Calculated properties

* Ca₂HfO₆Zr [#14], Nb_Zr defect: HSE charge-state transition level (0/+) referenced to the VBM 4.28 eV, charge-state transition level (0/+) under the CBM 1.58 eV, charge-state transition level (-/0) referenced to the VBM 4.85 eV, charge-state transition level (-/0) under the CBM 1.00 eV, charge-state transition level (2-/-) referenced to the VBM 5.65 eV, charge-state transition level (2-/-) under the CBM 0.21 eV
* Al₂MgO₆Ti [#146], Si_Al defect, site 3a at 0 0 0.21: r2SCAN with HSE06 band edges charge-state transition level (0/+) referenced to the VBM 4.39 eV, charge-state transition level (0/+) under the CBM 0.85 eV
* H₄K₂Mg [#139], Sr_K defect: r2SCAN with HSE06 band edges charge-state transition level (0/+) referenced to the VBM 4.39 eV, charge-state transition level (0/+) under the CBM 0.12 eV
* hexagonal perovskite Ba₃MgO₉Sb₂, Li_Mg defect: DD-RSH-CAM (remark: further charges may be stable) charge-state transition level (0/+) referenced to the VBM 1.16 eV, charge-state transition level (0/+) under the CBM 5.29 eV, charge-state transition level (-/0) referenced to the VBM 1.67 eV, charge-state transition level (-/0) under the CBM 4.78 eV
* stannite-type Cu₂HgS₄Sn, v_Hg defect: r2SCAN with HSE06 band edges (remark: further charges may be stable) charge-state transition level (-/0) referenced to the VBM 0.03 eV, charge-state transition level (-/0) under the CBM 0.66 eV, charge-state transition level (2-/-) referenced to the VBM 0.14 eV, charge-state transition level (2-/-) under the CBM 0.55 eV
* rock-salt PbTe [Fm-3m], Pb on Te's site: r2SCAN+rVV10 with HSE06 band edges charge-state transition level (2-/-) referenced to the VBM 0.49 eV, charge-state transition level (2-/-) under the CBM 0.66 eV
* BiInS₃ [#62], Pb_Bi defect: HSE charge-state transition level (0/+) referenced to the VBM 0.27 eV, charge-state transition level (0/+) under the CBM 1.90 eV, charge-state transition level (-/0) referenced to the VBM 0.38 eV, charge-state transition level (-/0) under the CBM 1.80 eV
* bixbyite In2O3 [Ia-3], Mg on In's site next to a vacancy of In: PBE0 (remark: Mg_In–v_In(-4) may not be converged) charge-state transition level (4-/3-) referenced to the VBM 2.97 eV
* monoclinic hafnium oxide, In_Hf-La_Hf pair: HSE (remark: the host may rearrange around In_Hf–La_Hf(+2); the host may rearrange around In_Hf–La_Hf(+1); a lower state of In_Hf–La_Hf(+1) may be missing) charge-state transition level (+/2+) referenced to the VBM 0.21 eV, charge-state transition level (+/2+) under the CBM 5.48 eV
* chalcopyrite MgP₂Sn, Co_Sn defect: r2SCAN with HSE06 band edges charge-state transition level (0/+) referenced to the VBM 0.50 eV, charge-state transition level (0/+) under the CBM 1.59 eV, charge-state transition level (-/0) referenced to the VBM 0.89 eV, charge-state transition level (-/0) under the CBM 1.21 eV, charge-state transition level (2-/-) referenced to the VBM 1.26 eV, charge-state transition level (2-/-) under the CBM 0.83 eV
* silver monofluorophosphate (Ag₂PO₃F) [#15], C_O defect, site 8f at 0.18 0.34 0.32: HSE charge-state transition level (0/+) referenced to the VBM 0.52 eV, charge-state transition level (0/+) under the CBM 2.15 eV, charge-state transition level (-/0) referenced to the VBM 1.72 eV, charge-state transition level (-/0) under the CBM 0.96 eV, charge-state transition level (2-/-) referenced to the VBM 2.63 eV, charge-state transition level (2-/-) under the CBM 0.04 eV
* 2H-tungsten diselenide, Ru_W defect: r2SCAN+rVV10 with HSE06 band edges charge-state transition level (+/2+) referenced to the VBM 0.11 eV, charge-state transition level (+/2+) under the CBM 1.39 eV, charge-state transition level (0/+) referenced to the VBM 0.57 eV, charge-state transition level (0/+) under the CBM 0.93 eV, charge-state transition level (-/0) referenced to the VBM 1.32 eV, charge-state transition level (-/0) under the CBM 0.18 eV
* delafossite AgO₂Sc [#166], v_Sc defect: HSE charge-state transition level (3-/2-) referenced to the VBM 0.83 eV, charge-state transition level (3-/2-) under the CBM 2.68 eV
* 4H-SiC [P63mc], Cl on C's site next to P on Si's site: HSE (remark: Cl_C–P_Si(+4) may not be converged) charge-state transition level (3+/4+) referenced to the VBM 0.15 eV, charge-state transition level (3+/4+) under the CBM 2.99 eV
* CuGa2AsTe2 [I-4m2], C on As's site: r2SCAN+rVV10 with HSE06 band edges charge-state transition level (-/0) referenced to the VBM 0.03 eV, charge-state transition level (-/0) under the CBM 0.91 eV
* ZnRh2O4 [Fd-3m], interstitial H: r2SCAN with HSE06 band edges charge-state transition level (0/+) referenced to the VBM 1.93 eV, charge-state transition level (0/+) under the CBM 0.97 eV, charge-state transition level (-/0) referenced to the VBM 2.14 eV, charge-state transition level (-/0) under the CBM 0.77 eV
* Al2(CN2)3 [R-3c], Mg on Al's site: DD-RSH-CAM (remark: further charges may be stable) charge-state transition level (-/0) referenced to the VBM 1.12 eV, charge-state transition level (-/0) under the CBM 4.43 eV
* bismuth triiodide (BiI₃) [#162], Cr_Bi defect: DD-RSH-CAM charge-state transition level (-/0) referenced to the VBM 1.42 eV, charge-state transition level (-/0) under the CBM 1.86 eV, charge-state transition level (2-/-) referenced to the VBM 2.87 eV, charge-state transition level (2-/-) under the CBM 0.41 eV
* Ruddlesden–Popper BaIn₂La₂O₇, In_La defect: r2SCAN with HSE06 band edges charge-state transition level (2-/0) referenced to the VBM 3.29 eV, charge-state transition level (2-/0) under the CBM 0.80 eV
* YScO3 [P63cm], Mg on Sc's site: HSE charge-state transition level (-/+) referenced to the VBM 0.81 eV, charge-state transition level (-/+) under the CBM 4.06 eV
* NaTa3O8 [Ibam], C on O's site, site 16k at 0.19 0.36 0.3: r2SCAN with HSE06 band edges (remark: further charges may be stable) charge-state transition level (2+/4+) referenced to the VBM 2.79 eV, charge-state transition level (2+/4+) under the CBM 1.44 eV, charge-state transition level (0/2+) referenced to the VBM 2.95 eV, charge-state transition level (0/2+) under the CBM 1.29 eV, charge-state transition level (2-/0) referenced to the VBM 3.14 eV, charge-state transition level (2-/0) under the CBM 1.09 eV
* rhombohedral LaAlO3 [R-3c], La vacancy: HSE charge-state transition level (3-/2-) referenced to the VBM 0.87 eV, charge-state transition level (3-/2-) under the CBM 4.57 eV
* lutetium tantalate (LuTaO₄) [#88], Hᵢ defect: HSE charge-state transition level (-/+) referenced to the VBM 4.10 eV, charge-state transition level (-/+) under the CBM 1.91 eV
* cubic Y2O3 [Ia-3], Hf on Y's site next to a vacancy of Y: PBE0 (remark: the host may rearrange around Hf_Y–v_Y(+2); the host may rearrange around Hf_Y–v_Y(+1)) charge-state transition level (+/2+) referenced to the VBM 1.06 eV